compound	symmetry	method	remark	mixing enthalpy with respect to P4/mmm TiAl and P4/mmm TiAg [meV/atom]
tetragonal Ti2AlAg	P4/mmm	DFT (LDA)	doubtful: it includes the strain energy of another functional's geometry	-15.36